Computed values

At the vdW-DF2 level, germanium substituting for aluminum (Ge_Al) in rhombohedral MgAu4Zn2Al (R-3m) (1 in every 4 substituted) (remark: doubtful: it includes the strain energy of another functional's geometry) shows a substitution energy of 1.09 eV.
According to hybrid DFT (HSE06), a (110)-oriented surface of tetragonal ScTiPd2 (P4/mmm) (slab thickness = 8.9 Å) (remark: doubtful: it includes the strain energy of another functional's geometry) has a surface energy of 1.28 J/m².
At the DFT (PBEsol) level, a neutral tellurium vacancy (V_Te) (site 1 of 3) in monoclinic Ti5Te8 (C2/m) (26-site supercell, μ_Te at the Te-rich limit) shows a formation energy of 3.13 eV.
At the hybrid DFT (HSE06) level, LaYGeSe (R3m) (remark: doubtful: it includes the strain energy of another functional's geometry) shows a formation energy of -1.61 eV per atom.
At the PET-OMAD-S+D3(BJ) (machine-learned potential) level, a (010)-oriented surface of monoclinic GaAl2PSb2 (Cm) (slab thickness = 6.3 Å) shows a surface energy of 0.93 J/m².
According to PET-OMAD-S (machine-learned potential), Pd2MgAl (P4/mmm) has a volume of 14.7 Å³ per atom.
At the optPBE-vdW level, hexagonal NpI3 (P63/m) (remark: not the ground state) shows a net magnetic moment of 1.00 μB per atom.
At the DFT (r2SCAN) level, rhombohedral ordered PdSe0.25S1.75 (R3) shows a density of 5.692 g/cm³, a mean distance to the nearest neighbour of 2.207 Å, a lattice constant a of 8.428 Å, a lattice constant c of 10.37 Å, a mean distance from Se to its 4 nearest neighbours of 2.466 Å and a mean distance from S to its 4 nearest neighbours of 2.410 Å.
At the DFT (PBEsol) level, triclinic ordered AlP0.5As0.5 (P1) (remark: doubtful: it relaxed to a cell whose proportions differ from the given one's by over 8%) shows a calculated widest gap near the Fermi level of 1.542 eV and a calculated gap between filled and empty levels of 1.542 eV.
At the AM05 level, gold substituting for silver (Au_Ag) in orthorhombic SrAg2Al5 (Immm) (1 in every 8 substituted) shows a density of states within about 0.4 eV of the Fermi level of 0.300 states/eV per atom.
At the DFT (r2SCAN) level, a neutral copper vacancy (V_Cu) in rhombohedral Co4NiCu (R3) (24-atom supercell, referenced to the pure elements) shows a formation energy of 1.36 eV.
According to DFT (PBEsol), Sc4IrNi2Cu (R-3m) has a density of states within about 0.4 eV of the Fermi level of 0.608 states/eV per atom, a shear modulus (Hill average) of 55.95 GPa, a Young's modulus (Hill average) of 146.1 GPa, an elastic constant C11 of 202.1 GPa, an elastic constant C12 of 89.61 GPa and an elastic constant C13 of 85.44 GPa.